DFT results

[LAK on r2SCAN geometries] amorphous InGaZnO4 of low density (5.24 g/cm³), In atom (neighbours O at 1.99, 2.03, 2.07 and 2.11 Å; nearest metal Zn at 3.27 Å; 4.49 Å from the defect) at an O vacancy (charge +1; the missing O was bonded to 2 In, 1 Ga and 1 Zn; nearest metals Ga at 1.8 Å, Zn at 2.3 Å, In at 2.4 Å, In at 3.1 Å and Ga at 3.7 Å) (remark: a learned potential made the glass; this form is never the stable one in HSE06): atomic s spin population ρ_s in the PAW sphere = 0.003 electrons, p spin population ρ_p inside the atom's PAW sphere = 0.000 electrons, n_d↑ − n_d↓ in the atom's PAW sphere = 0.000 electrons